Compound, Case, Method, Remark, Nearest-neighbor distance d_NN of the projectile at 5.3 fs [Å], Nearest-neighbor distance d_NN of the projectile at 6.1 fs [Å]
bare W(110), "one impact of a neutral 25 eV H atom, incident along the normal, aimed at a point 0.1 Å from the highest W atom, on a line that passes 0.10 Å from W at the top and 1.48 Å from W 2.1 Å below the top, slab at 0 K, depths below the host's highest atom, negative above it", r2SCAN molecular dynamics, "one trajectory, not a mean; leaves out the loss to the electrons, which may be larger", 1.87, 2.50